DFT results

Compound  Symmetry  Case  Method  Remark  Result  observed
MgIn₂Se₄ (magnesium indium selenide)  I4̄  -  DFT (r2SCAN)  -  energy of formation -0.9 eV/atom  -
Ba₄AsSe₃  Pm3̄m  -  PET-MAD-S 1.6 (machine-learned potential)  -  bulk modulus 39 GPa  -
SrTaNO₂  Pmc2₁  uniaxial strain ε = +1% along [010]  hybrid DFT (HSE06)  -  volume 13 Å³/atom  -
Nb₂Ti₃N₅ (niobium titanium nitride)  P6̄m2  -  DFT (PBEsol)  -  computed band gap 0.0 eV  -
Li₂FeAlO₄ (lithium iron aluminum oxide)  Pmn2₁  -  PET-OMat-S (machine-learned potential)  -  volume 11 Å³/atom  -
AlIn5As6  P31m  on the lattice of AlIn5Sb6  B1WC  doubtful: the run may have ended in a false, metastable or unconverged electronic or spin state  computed smallest direct gap 0.353 eV  -
MnFe8Pt3  P2/m  -  PET-OMat-S (machine-learned potential)  not the ground state  energy of formation -0.1 eV/atom  -
CaPbSn₂O₆ (calcium lead tin oxide)  Fm3̄m  -  DFT (r2SCAN)  -  energy of formation -2.0 eV/atom  -
KTlMnSnI₆  R3  same cell size and shape as TlAgMnSnI₆  LAK  -  net moment 0.5 μB/atom  -
intermetallic MnAl  Pm3̄m  +0.5% equibiaxial strain in (110)  DFT (r2SCAN)  -  density 4.871 g/cm³; mean distance to the nearest neighbour 2.621 Å; shortest distance from Mn to its first shell of neighbours 2.621 Å; longest distance from Mn to its first shell of neighbours 2.634 Å; strain normal to the (110) plane -0.202 %  unstrained MnAl (τ (L1_0), P4/mmm): density = 5.2 g/cm³
Sn₄HgSe₅ (tin mercury selenide)  I4/mmm  -  DFT (PBEsol)  -  density of states within about 0.2 eV of the Fermi level 0.252 states/eV per atom  -
CsFeO₆I  P312  at 5 GPa  SCAN  -  computed band gap 1.0 eV  -
Ba₄PtP (barium platinum phosphide)  P2/m  -  hybrid DFT (HSE06)  -  density of states within about 0.2 eV of the Fermi level 0.464 states/eV per atom  -
MgBe₃Te₄ (magnesium beryllium telluride)  P4̄3m  -  BLYP  doubtful: it includes the strain energy of another functional's geometry  energy of formation -0.5 eV/atom  -
ordered In₀.₅Ga₀.₅P₀.₅Sb₀.₅  R3m  uniaxial strain ε = +3% along [112̄0]  DFT (r2SCAN)  -  energy relative to the unstrained cell 5.457 meV/atom; uniaxial stress, positive in tension 2.093 GPa  -
Pb2Cd2SnS5  I4mm  +1% biaxial strain in the (110) plane, other dimensions held  hybrid DFT (HSE06)  -  computed band gap 0.7 eV  -
Co2Pt2Ni  Imm2  -2.25% biaxial strain in the (001) plane  DFT (r2SCAN)  -  net moment 1.1 μB/atom  -
intermetallic Ta₃TiMo₂Pt₂  I4mm  -  mBEEF  -  energy of formation -0.5 eV/atom  -
intermetallic Pt₄Pd₄Ga  I4/mmm  same cell size and shape as Pt₄Ni₄Ga  MACE-MPA-0 (machine-learned potential)  -  elastic constant C44 162.5 GPa; Poisson's ratio (Hill average) 0.381; longitudinal speed of sound in a polycrystal 5.574 km/s; transverse speed of sound in a polycrystal 2.446 km/s; elastic Debye temperature 345.9 K  -
AuCl₃ (gold chloride)  P2₁/c  at 8 GPa  rev-vdW-DF2  -  computed smallest direct gap 0.990 eV  -
intermetallic Ti₄Ru₅Al  P4/mmm  -  SCAN  -  density of states within about 0.2 eV of the Fermi level 0.231 states/eV per atom  -
C30H36Br2N2O4  P-1  -  vdW-DF2  doubtful  mean electron mass 5.36 m_e  -
AgCuIn2S4  I-42m  +2.25% shear strain between [001] and [110]  hybrid DFT (HSE06)  -  mean distance to the nearest neighbour 2.399 Å; shortest distance from In to its first shell of neighbours 2.481 Å; longest distance from In to its first shell of neighbours 2.487 Å  -
intermetallic Nb₂Mo₅  C2/m  -  DFT (r2SCAN)  -  elastic Debye temperature 432.9 K  -
ordered La₄AsSbSe₀.₅S₁.₅  C2/m  -  PET-OMat-S (machine-learned potential)  -  volume 29 Å³/atom  -
intermetallic NiRuCu₃  Imm2  -  DFT (r2SCAN)  -  volume 12 Å³/atom  -
Ca₂CrO₄ (calcium chromium oxide)  I4/mmm  +3% [110]/[001] shear strain  DFT (r2SCAN)  -  density of states within about 0.2 eV of the Fermi level 0.354 states/eV per atom; spin polarisation near the Fermi level 100 %; largest spin moment on one atom 1.942 μB; energy relative to the unstrained cell 2.981 meV/atom; shear stress 2.722 GPa  -
AuAg3  Pmm2  -  AM05  -  bulk modulus 124 GPa  -
V₄Fe₇RhSi₄ (vanadium iron rhodium silicide)  P4̄3m  same cell size and shape as Mn₄Fe₇RhSi₄  DFT (PBEsol)  -  mean distance to the nearest neighbour 2.380 Å; mean distance from the V site to its 14 nearest neighbours 2.574 Å  -
Sn₃Pb₃STe₅  Cm  -2.4% equibiaxial strain in (001)  vdW-DF  -  computed smallest direct gap 0.675 eV  -
intermetallic CrPt₇  I4/mmm  uniaxial strain ε = -1.5% along [001]  DFT (r2SCAN)  -  volume 15 Å³/atom  -
SrGa₂P₂ (strontium gallium phosphide)  P6₃/mmc  -  hybrid DFT (HSE06)  -  onset of strong absorption (10 per μm) 2.533 eV; reflectance at 589 nm 33.08 %; refractive index at 589 nm 3.701; extinction coefficient at 589 nm 0.149; refractive index at 193 nm 1.605; extinction coefficient at 193 nm 2.609  -